Calculations on SrNi₃(CO₃)₄ in R32 with r²SCAN+U yield a Curie Weiss temperature of 1.4 K.
Calculations on ScZn₃ in P6₃/mmc with r2SCAN yield a nearest neighbours (Zn–Zn) of 2.69 Å and a nearest neighbours (Sc–Zn) of 2.81 Å.